Formula; Symmetry; System; Theory; Remark; Result
LiBSe2; P3m1, trigonal; -; PBE+D3(BJ); doubtful: the gap is so narrow that the bands may be crossed or inverted; calculated electronic band gap 0.02 eV
ScInGa2O6; R3; Hg substituting for In, 1 in 4; MACE-MPA-0 (machine-learned potential); -; energy of substitution 3.80 eV
ZrTiO4; C2/m; -; GGA-PBEsol; -; average volume per atom 12.7 A^3/atom
TaMoSTe3; P3m1, trigonal; -; rev-vdW-DF2; doubtful; electronic DOS in a window of about ±0.4 eV centered on the Fermi energy 0.495 states/eV per atom
SnPb3F8; Pm-3m; -; GGA-PBEsol; -; formation energy per atom -2.32 eV/atom
Pb2ZnO3; P4mm, tetragonal; -; GGA-PBE; -; "calculated maximum gap around the Fermi energy 1.560 eV; calculated E_gap (HOMO-LUMO) 1.560 eV"
SrPbTe2; R-3m, rhombohedral; (11-20) facet, 4.7 Å thick layer; HSE06@PBE; -; calculated direct gap Eg,dir 2.842 eV
ordered CsAuI2.5Cl0.5; I4mm, tetragonal; -; MACE-MPA-0 (machine-learned potential); -; average volume per atom 43.9 A^3/atom